| formula | space group | case | method | remark | result | experimental value |
|---|---|---|---|---|---|---|
| Sn2Mn | I4/mcm | under biaxial strain of +2.4% in the (110) plane, other dimensions fixed | optB88-vdW | - | D(E) averaged from about 0.2 eV below to about 0.2 eV above E_F 0.837 states/eV per atom; spin polarization P close to the Fermi level -29.22 %; highest spin moment of any atom 2.942 Bohr magnetons | unstrained Sn2Mn (CuAl2 (C16) type, I4/mcm): ordered moment 2.36 μB (for Mn, 77 K, neutron diffraction) |
| Rb2NaP | P63/mmc | - | DFT (r2SCAN) | - | Debye temperature Θ_D from the average sound velocity 196.0 K | - |
| W3HfC2N2 | R-3m | - | DFT (r2SCAN) | - | volume per atom 10.7 Å³/atom | - |
| Cu2NiCo3 | P4mm | biaxial ε_∥ = +0.5%, (001) plane | EAM (force field) | - | volume per atom 11.4 Å³/atom | - |
| Sn3HfSSe7 | P3m1 | - | r2SCAN+D3(BJ) | - | CBM effective mass 0.49 m₀ | - |
| CoRu7W2 | P3m1 | - | SevenNet-0 (machine-learned potential) | - | volume per atom 14.4 Å³/atom | - |
| ordered Sn0.5Ge0.5S0.5Se0.5 | Pm | +1.5% shear deformation between [100] and [001] | HLE16 | - | calculated lowest direct band-gap energy E_dir 1.202 eV | - |
| Mn2YbGe2 | I4/mmm | under biaxial strain of +1.6% in the (001) plane, other dimensions fixed | LDA+SOC | not the ground state; 4f moments left out | total magnetic moment per atom 0.94 Bohr magnetons per atom | - |
| In6AgAuNi4 | P2/m | - | PET-OMat-S (machine-learned potential) | - | lowest zone-center optical phonon frequency (negative if imaginary) 35.71 cm-1 | - |
| ZrY3As4 | Cmmm | - | PET-OMat-S (machine-learned potential) | - | ΔE_f -1.45 eV atom⁻¹ | - |
| Ga3In2N4Sb | R3m | - | WC | - | D(E) averaged from about 0.2 eV below to about 0.2 eV above E_F 0.118 states/eV per atom | - |
| Hf5PbSe8 | C2/m | -2% biaxial strain in the (100) plane | r2SCAN+rVV10 | - | maximum first-shell Se–neighbour separation r_max 3.117 Å; lattice strain perpendicular to the (100) planes 1.458 % | - |
| BClBrI | P2_1/m | under biaxial strain of +1% in the (010) plane, other dimensions fixed | PBE0 | - | calculated lowest direct band-gap energy E_dir 5.448 eV | - |
| Fe7Pd | I4/mmm | - | DFT (r2SCAN) | - | S-wave velocity of the polycrystalline material 2.938 km/s; Debye temperature Θ_D from the average sound velocity 424.7 K | - |
| ε-SnAg3 | - | under biaxial strain of +2% in the (100) plane, other dimensions fixed | HISS | - | D(E) averaged from about 0.2 eV below to about 0.2 eV above E_F 0.229 states/eV per atom | - |
| ordered Mg0.8Zn0.2S | R-3m | - | r2SCAN+D4 | - | harmonic mean of the directional hole effective masses 0.997 m₀ | - |
| Zn4CdMgSe6 | P3m1 | - | PET-OMat-S+D3(BJ) (machine-learned potential) | - | volume per atom 24.2 Å³/atom | - |
| In4Ni2Pt | R-3m | - | MACE-MPA-0 (machine-learned potential) | - | volume per atom 20.0 Å³/atom | - |
| InMgPd8Pt2Ge2 | I4/mmm | under biaxial strain of +3.6% in the (001) plane, other dimensions fixed | SevenNet-l3i5 (machine-learned potential) | - | ΔE vs. the undeformed cell 36.57 meV per atom; average in-plane stress (tensile positive) 9.008 GPa | - |
| InZnSiN3 | Cc | with the lattice vectors of ZnInGeN3 | DFT (r2SCAN) | - | CBM effective mass 0.21 m₀ | - |
| C2H7ClN4O5 | P2_1/c | pressurized to 6 GPa | HSE06+D3(BJ) | - | calculated band-gap energy 6.45 eV | - |
| Cu3BrI2 | Imm2 | - | DFT (PBEsol) | - | S-wave velocity of the polycrystalline material 1.615 km/s; Debye temperature Θ_D from the average sound velocity 185.7 K | - |
| Ca2NiO3Br | P4/nmm | - | rVV10 | - | total magnetic moment per atom 0.14 Bohr magnetons per atom | - |
| CsCl-type AlIr | - | - | DFT (r2SCAN) | - | Poisson's ratio ν_H in the Hill approximation 0.309; longitudinal wave speed c_L in a polycrystal 5.418 km/s; S-wave velocity of the polycrystalline material 2.847 km/s; Debye temperature Θ_D from the average sound velocity 399.1 K | - |